Relaxed structures from a DFT study of a Si vacancy near the interface of SiO2 on the polar faces of 4H-SiC (model 3)

They can include metastable forms and reference structures, such as a clean host or a free molecule. Learned potentials proposed many of the starting structures, and made any amorphous part.

A periodic cell (C182H16O124Si237), relaxed in HSE06:
559
Lattice="10.6704 11.089 0 -11.524 11.089 0 -0.2774 0.1456 26.3739" pbc="T T T"
C 4.122 4.501 0.609
C 3.274 7.492 0.598
C 3.69 15.58 0.623
C 2.852 18.568 0.596
C -0.963 3.019 0.75
C -5.588 9.641 0.692
C 5.508 9.656 0.688
C -3.491 11.875 0.681
C 7.611 11.885 0.68
C -6.495 12.617 0.708
C 4.603 12.616 0.72
C -1.389 14.098 0.732
C -4.384 14.856 0.672
C 6.705 14.854 0.699
C 0.041 0.06 0.758
C 1.958 2.187 0.761
C 1.156 5.223 0.764
C -1.797 5.971 0.808
C -4.784 6.708 0.781
C 6.315 6.717 0.761
C 0.336 8.171 0.812
C -2.581 8.98 0.825
C 8.517 8.979 0.816
C -8.684 10.415 0.84
C 2.41 10.411 0.845
C -0.388 11.141 0.76
C 1.533 13.269 0.762
C 0.729 16.309 0.753
C -2.225 17.06 0.789
C -0.089 19.266 0.797
Si -7.809 13.845 1.244
Si -1.321 1.27 1.291
Si -2.248 4.246 1.338
Si 2.868 5.745 1.276
Si -6.085 7.938 1.316
Si 5.013 7.948 1.304
Si -6.909 10.887 1.291
Si 4.186 10.888 1.297
Si -1.75 12.351 1.282
Si -4.785 13.118 1.31
Si 6.312 13.117 1.327
Si 3.288 13.838 1.256
Si 0.303 14.585 1.344
Si -2.669 15.333 1.314
Si -5.672 16.075 1.3
Si 5.418 16.07 1.321
Si 2.439 16.828 1.278
Si -3.491 18.298 1.35
Si 0.731 3.502 1.36
Si -0.101 6.457 1.391
Si -3.066 7.205 1.363
Si 2.03 8.659 1.392
Si -0.866 9.445 1.423
Si -3.92 10.18 1.376
Si 7.181 10.187 1.368
Si -0.529 17.548 1.369
Si 1.607 19.75 1.377
Si -1.291 20.539 1.413
Si -9.894 11.638 1.634
Si 1.198 11.632 1.634
C -2.237 4.239 3.231
C 2.891 5.731 3.188
C -3.075 7.216 3.246
C -6.086 7.942 3.209
C 5.012 7.945 3.2
C -3.927 10.16 3.246
C 7.172 10.165 3.242
C -6.927 10.891 3.205
C 4.17 10.888 3.209
C -1.79 12.362 3.203
C 9.31 12.37 3.214
C -4.792 13.111 3.197
C 6.305 13.111 3.212
C 3.299 13.849 3.178
C -7.797 13.855 3.171
C 0.326 14.586 3.233
C -2.66 15.325 3.204
C -5.658 16.072 3.189
C 5.433 16.069 3.208
C 2.461 16.821 3.186
C -0.519 17.552 3.25
C -3.502 18.312 3.229
C 0.754 3.503 3.251
C -0.09 6.459 3.274
C 2.043 8.662 3.278
C -0.915 9.423 3.299
C 1.618 19.759 3.264
C -1.34 20.522 3.288
C -9.903 11.64 3.426
C 1.191 11.628 3.423
Si 2.468 4.005 3.845
Si -3.518 5.475 3.848
Si 4.59 6.219 3.83
Si 6.725 8.435 3.849
Si -5.218 11.386 3.846
Si -3.079 13.599 3.829
Si 8.017 13.6 3.848
Si -6.081 14.346 3.814
Si 5.012 14.344 3.829
Si 2.035 15.091 3.833
Si -3.933 16.568 3.818
Si 4.159 17.305 3.84
Si 0.317 1.8 3.924
Si -0.526 4.737 3.88
Si 1.621 6.94 3.893
Si -1.364 7.694 3.897
Si -4.37 8.431 3.856
Si -7.351 9.172 3.866
Si 3.746 9.169 3.87
Si -2.214 10.651 3.878
Si 8.884 10.657 3.879
Si 5.877 11.387 3.852
Si -8.172 12.147 3.899
Si 2.92 12.136 3.895
Si -0.112 12.881 3.909
Si -0.951 15.827 3.853
Si 1.188 18.037 3.871
Si -1.791 18.791 3.876
Si 0.773 9.882 3.96
Si 0.348 20.981 3.951
C -3.515 5.474 5.742
C 4.599 6.217 5.724
C -4.37 8.424 5.747
C 6.721 8.43 5.744
C -5.217 11.379 5.735
C 5.876 11.384 5.744
C -3.078 13.6 5.724
C 8.015 13.603 5.744
C -6.067 14.347 5.709
C 5.019 14.345 5.725
C 2.042 15.091 5.734
C -0.937 15.831 5.743
C -3.918 16.572 5.7
C 4.164 17.306 5.734
C 0.329 1.8 5.806
C 2.477 4.003 5.753
C -0.516 4.741 5.774
C 1.631 6.94 5.793
C -1.365 7.689 5.787
C -7.352 9.177 5.759
C 3.741 9.173 5.763
C -10.327 9.912 5.824
C 0.769 9.893 5.833
C -2.223 10.644 5.767
C 8.873 10.653 5.77
C 2.905 12.134 5.777
C -8.181 12.151 5.791
C -0.101 12.875 5.787
C 1.192 18.046 5.762
C -1.792 18.794 5.762
Si -4.791 13.106 6.333
Si -2.644 15.334 6.333
Si -5.624 16.079 6.303
Si -3.504 18.295 6.349
Si 0.773 3.527 6.413
Si -2.227 4.244 6.367
Si 2.919 5.709 6.407
Si -0.078 6.459 6.415
Si -3.082 7.197 6.375
Si -6.079 7.936 6.373
Si 5.011 7.934 6.376
Si 2.051 8.661 6.432
Si -0.949 9.412 6.421
Si -3.936 10.145 6.37
Si 7.158 10.151 6.372
Si -6.918 10.896 6.385
Si 4.174 10.893 6.386
Si 1.188 11.639 6.409
Si -9.901 11.655 6.416
Si -1.806 12.371 6.378
Si 9.292 12.379 6.393
Si 6.3 13.111 6.353
Si -7.757 13.884 6.397
Si 3.318 13.862 6.371
Si 0.339 14.603 6.38
Si 5.443 16.072 6.353
Si 2.464 16.812 6.375
Si -0.514 17.558 6.379
Si 1.62 19.763 6.411
Si -1.372 20.512 6.411
C -2.219 4.249 8.246
C -1.803 12.365 8.25
C -4.793 13.096 8.209
C 6.295 13.107 8.233
C -2.624 15.335 8.209
C -5.576 16.091 8.151
C 5.438 16.072 8.237
C -3.492 18.306 8.227
C -1.375 1.289 8.267
C 0.785 3.537 8.313
C 2.943 5.695 8.316
C -0.061 6.466 8.31
C -3.075 7.198 8.257
C -6.085 7.93 8.26
C 4.994 7.926 8.269
C -9.058 8.68 8.299
C 2.044 8.658 8.326
C -0.951 9.417 8.308
C -3.938 10.134 8.255
C 7.153 10.142 8.258
C -6.928 10.89 8.264
C 4.16 10.889 8.264
C 1.18 11.638 8.3
C -9.903 11.664 8.309
C -7.746 13.896 8.301
C 3.309 13.859 8.25
C 0.344 14.6 8.267
C 2.458 16.814 8.264
C -0.51 17.568 8.267
C -1.37 20.521 8.3
Si -3.938 3.751 8.836
Si 6.328 6.724 8.824
Si -3.51 11.864 8.85
Si -4.333 14.83 8.778
Si -0.099 0.07 8.933
Si 2.07 2.307 8.939
Si -0.936 3.014 8.884
Si -1.784 5.976 8.889
Si -4.785 6.708 8.868
Si -2.654 8.912 8.923
Si 5.435 9.648 8.88
Si -5.651 9.653 8.883
Si -8.636 10.408 8.918
Si 2.458 10.394 8.921
Si -0.536 11.145 8.931
Si 7.583 11.873 8.863
Si -6.505 12.62 8.871
Si 4.576 12.622 8.87
Si 1.616 13.368 8.916
Si -1.367 14.088 8.857
Si -7.208 15.62 8.944
Si 3.725 15.576 8.886
Si 0.755 16.328 8.905
Si -2.218 17.07 8.854
Si 2.879 18.528 8.921
Si -0.096 19.289 8.939
Si -3.075 20.013 8.906
Si 1.244 5.26 8.978
Si 3.292 7.395 8.979
Si 0.327 8.197 8.961
C -4.38 14.818 10.631
C -3.941 3.749 10.697
C -4.786 6.709 10.743
C -3.527 11.848 10.719
C 7.566 11.854 10.733
C -6.529 12.596 10.746
C -1.39 14.08 10.732
C -2.223 17.07 10.733
C -5.241 17.784 10.689
C -0.122 0.071 10.841
C 2.053 2.314 10.838
C -0.926 3.021 10.758
C -1.778 5.982 10.77
C -2.655 8.902 10.834
C -5.664 9.639 10.765
C 5.395 9.61 10.76
C -8.655 10.41 10.812
C 2.441 10.393 10.809
C -0.556 11.159 10.839
C 4.556 12.616 10.751
C 1.607 13.375 10.822
C 3.707 15.576 10.776
C 0.736 16.331 10.802
C 2.858 18.522 10.829
C -3.088 19.988 10.813
C 1.309 5.344 10.918
C 3.181 7.264 10.93
C 0.309 8.223 10.876
C -0.105 19.3 10.857
Si -5.78 16.008 11.075
Si -2.223 4.249 11.307
Si -4.81 13.099 11.25
Si 6.283 13.105 11.278
Si -2.671 15.334 11.261
Si 5.437 16.07 11.299
Si 0.772 3.568 11.425
Si -3.083 7.157 11.435
Si -6.085 7.912 11.385
Si 4.963 7.852 11.374
Si -3.957 10.135 11.379
Si 7.125 10.12 11.37
Si -6.936 10.879 11.389
Si 4.152 10.881 11.384
Si 1.164 11.646 11.434
Si -9.925 11.66 11.443
Si -1.874 12.387 11.416
Si 9.238 12.393 11.429
Si 0.293 14.605 11.398
Si -0.534 17.566 11.445
Si -3.536 18.233 11.386
Si -0.097 6.502 11.489
Si -9.065 8.7 11.489
Si 2.014 8.688 11.507
Si -0.97 9.448 11.518
Si -7.759 13.808 11.527
Si 3.321 13.865 11.463
Si 2.43 16.791 11.468
Si -1.394 20.526 11.503
C 2.526 5.995 11.633
C -5.794 16.039 12.93
C -2.217 4.258 13.124
C -4.843 13.087 13.056
C 6.267 13.083 13.088
C -2.658 15.354 13.078
C 5.406 16.079 13.111
C 2.765 5.749 13.194
C 4.993 7.873 13.234
C 7.111 10.102 13.242
C 0.673 3.532 13.283
C -6.092 7.883 13.257
C -3.979 10.114 13.252
C -6.926 10.884 13.269
C 4.166 10.885 13.263
C -9.946 11.685 13.323
C 1.154 11.693 13.314
C -1.949 12.41 13.344
C 0.249 14.619 13.276
C -3.546 18.186 13.296
C -0.104 6.508 13.401
C -3.095 7.111 13.358
C -9.042 8.731 13.425
C 2.046 8.751 13.422
C 9.162 12.394 13.358
C 3.346 13.877 13.439
C 2.412 16.772 13.427
C -0.52 17.581 13.365
C -0.969 9.477 13.476
C -7.769 13.861 13.471
C -1.402 20.544 13.461
Si 4.539 6.122 13.713
Si -4.08 16.359 13.729
Si 0.216 1.811 13.841
Si 6.704 8.338 13.796
Si -4.381 8.357 13.832
Si -5.22 11.43 13.757
Si 5.872 11.416 13.76
Si -0.219 12.899 13.827
Si -3.294 13.771 13.819
Si -5.934 14.4 13.809
Si -0.622 4.774 13.888
Si -3.587 5.267 13.869
Si 3.827 9.161 13.938
Si -8.191 12.105 13.919
Si 2.911 12.119 13.906
Si 7.83 13.748 13.851
Si 5.199 14.392 13.875
Si -1.056 15.857 13.861
Si 4.182 17.23 13.854
Si 2.352 3.954 13.96
Si 1.612 7.031 14.004
Si -1.42 7.704 14.02
Si -7.264 9.164 13.956
Si -2.347 10.677 13.987
Si 8.748 10.655 13.981
Si 1.933 15.01 14.024
Si 1.194 18.093 14.025
Si -1.858 18.762 13.978
Si -10.325 10 14.063
Si 0.779 10.016 14.065
C -4.458 14.889 14.998
C 6.709 14.822 15.09
O 4.657 5.834 15.337
O 6.687 8.202 15.416
O 5.997 11.615 15.378
O -5.078 11.671 15.369
O -0.358 12.961 15.439
O 0.087 1.933 15.451
O -0.957 4.82 15.514
H -1.445 7.682 15.501
O -4.409 8.254 15.456
O -8.108 11.893 15.534
O 2.975 11.941 15.528
O -1.364 15.915 15.491
O 4.407 17.023 15.464
H -1.906 18.724 15.458
O 2.047 3.723 15.61
O 1.833 7.208 15.633
O -6.887 9.139 15.585
O 4.218 9.132 15.56
O -2.659 10.679 15.62
O 8.429 10.65 15.614
O -10.138 10.276 15.709
O 0.993 10.261 15.71
O 1.595 14.732 15.654
O 1.32 18.303 15.661
H -4.474 14.949 16.08
H 6.71 14.815 16.174
Si 5.531 8.684 16.437
Si -4.004 11.107 16.436
Si 7.078 11.052 16.436
Si 1.04 2.725 16.482
Si -5.565 8.743 16.476
Si 0.561 13.747 16.501
Si -9.165 11.278 16.586
Si 1.952 11.274 16.586
Si 4.618 5.958 16.949
Si -0.612 4.925 17.088
Si -1.043 15.98 17.073
Si 4.261 17.134 17.059
Si 1.846 6.785 17.196
O 6.28 9.877 17.243
Si 1.41 17.854 17.214
O -4.823 9.957 17.253
O -9.796 12.608 17.293
O 1.257 12.554 17.322
O 0.49 6.015 17.402
O 5.172 7.427 17.382
O 0.074 3.52 17.505
O 3.107 5.831 17.465
O -5.901 7.529 17.488
O 7.444 12.231 17.456
O -3.614 12.279 17.456
O -0.45 14.531 17.487
O 0.13 16.972 17.461
O 2.724 16.972 17.47
O -6.1 15.857 17.67
O -8.453 10.543 17.819
O 2.709 10.554 17.804
O 5.054 15.948 17.792
O -2.222 16.587 18.008
O -1.786 5.474 18.064
O 1.844 7.853 18.412
O 1.375 18.932 18.42
Si 7.152 12.724 18.942
Si -3.931 12.763 18.941
O 6.598 14.241 18.968
O -4.521 14.264 18.951
Si -5.846 15.174 19.114
Si 5.304 15.185 19.192
O -0.572 7.654 19.426
Si -8.551 10.533 19.432
Si 2.586 10.542 19.418
Si -1.913 17.352 19.432
O -1.027 18.725 19.434
Si -1.472 6.289 19.46
O -7.084 14.247 19.592
O 4.047 14.274 19.646
Si 0.926 8.224 19.711
O -4.995 11.775 19.672
O 6.072 11.764 19.684
Si 0.471 19.293 19.728
O 1.166 9.835 19.826
O 8.551 12.641 19.753
O -2.545 12.726 19.778
O -7.284 9.629 19.905
O 3.835 9.624 19.91
O -9.959 9.813 19.859
O -2.918 6.737 20.001
O -3.36 17.766 19.996
O -8.495 12.028 20.07
O 2.645 12.035 20.06
O -5.589 16.336 20.202
O -5.067 5.213 20.316
O -1.123 16.247 20.333
O -0.698 5.213 20.405
O -5.245 7.866 20.492
O 5.877 7.874 20.509
Si -7.696 13.273 20.743
Si -4.778 17.621 20.741
Si -4.321 6.572 20.769
Si 3.419 13.275 20.767
Si -6.335 8.942 21.02
Si 4.777 8.94 21.033
O 1.374 7.638 21.164
O 0.928 18.693 21.174
Si -5.254 11.697 21.279
Si 5.843 11.693 21.297
Si 8.634 12.728 21.358
Si -2.486 12.792 21.385
O -6.51 12.635 21.644
O -5.522 10.165 21.724
O 5.579 10.163 21.748
O 4.596 12.636 21.68
O -8.599 14.159 21.741
O -1.619 3.122 21.77
Si -0.744 4.465 21.833
O 2.487 14.139 21.758
O -2.111 14.283 21.833
Si -1.174 15.591 21.806
O -7.296 8.143 22.033
O 3.818 8.143 22.047
O 9.681 11.681 21.989
O -1.417 11.762 22.01
O -3.936 12.337 21.969
O 7.176 12.323 21.962
O 2.794 5.715 22.102
O 2.381 16.786 22.098
O -3.984 6.409 22.346
Si 2.474 7.292 22.301
O -4.459 17.366 22.314
Si 2.046 18.36 22.298
O 0.265 15.252 22.429
O 0.702 4.156 22.451
Si 2.303 4.266 22.624
Si 1.865 15.346 22.625
O -1.891 16.675 22.744
O -1.514 5.436 22.843
O 8.807 9.575 23.276
O -2.355 9.668 23.284
Si -2.874 6.006 23.437
Si 9.511 11.024 23.448
Si -3.305 17.036 23.389
Si -1.602 11.089 23.46
O 2.024 7.619 23.861
O 1.614 18.669 23.867
O -11.217 11.06 24.124
O -0.132 11.059 24.128
O 2.722 4.195 24.203
O 2.262 15.276 24.21
O -2.378 7.296 24.255
O -2.971 18.315 24.294
Si -3.01 8.741 24.436
O -3.722 15.913 24.446
Si -3.466 19.813 24.429
O -3.461 5.025 24.547
O 6.451 8.701 24.516
O 8.576 11.853 24.457
O -2.503 11.952 24.477
O -4.611 8.589 24.565
O -6.235 15.265 24.612
O -7.105 9.073 24.697
O 3.958 9.132 24.704
O -5.115 11.061 24.678
O 5.911 11.175 24.704
O -4.467 13.479 24.685
O 6.824 13.573 24.675
O 4.812 15.119 24.652
O 4.068 6.422 24.771
O 3.665 17.457 24.775
Si 3.917 4.839 25.113
Si -7.907 7.702 25.059
Si 3.167 7.75 25.06
Si 3.476 15.878 25.125
Si -5.691 9.643 25.215
Si 5.373 9.721 25.206
Si -3.942 12.069 25.206
Si 7.167 12.103 25.2
Si -4.769 14.953 25.192
Si 6.312 14.974 25.225
Si -10.698 11.498 25.579
Si 0.397 11.484 25.583
O 1.363 1.979 25.735
O 0.949 13.05 25.737
O -2.527 9.411 25.816
O 8.576 9.373 25.805
O 1.739 10.545 25.812
O -9.349 10.568 25.806
H -1.203 3.19 26.026
H 0.819 5.36 26.041
H 6.054 6.869 26.041
H -6.768 12.744 25.984
H 4.331 12.746 25.996
H -1.626 14.262 26.008
H 0.403 16.446 26.029
H -2.038 6.137 26.092
H -5.039 6.851 26.061
H 0.058 8.325 26.09
H -2.474 17.229 26.073
H -0.368 19.427 26.075
